DFT results

* Zr$_4$AuZn in P4/mmm, tetragonal: r²SCAN permittivity at 633 nm (ε1) 0.78, permittivity at 633 nm (ε2) 24
* CaY$_2$Au$_6$ in P6/mmm, hexagonal: r²SCAN permittivity at 633 nm (ε1) -6.8, permittivity at 633 nm (ε2) 9.0
* half-Heusler LaPtBi in F-43m: r2SCAN+rVV10 permittivity at 633 nm (ε1) 4.0, permittivity at 633 nm (ε2) 31
* TiAl$_5$ in Cmmm, orthorhombic: r²SCAN permittivity at 633 nm (ε1) -1.5, permittivity at 633 nm (ε2) 32
* Ba$_2$Mg$_5$In$_5$ in Pmmm, orthorhombic: r²SCAN permittivity at 633 nm (ε1) -12, permittivity at 633 nm (ε2) 19
* BaCdBi2 in I4/mmm: r2SCAN+rVV10 permittivity at 633 nm (ε1) 12, permittivity at 633 nm (ε2) 9.6
* HfRuPtAl in I$\bar{4}$m2, tetragonal: r²SCAN permittivity at 633 nm (ε1) 14, permittivity at 633 nm (ε2) 18
* ScZrNS in R3m: r²SCAN permittivity at 633 nm (ε1) 0.80, permittivity at 633 nm (ε2) 14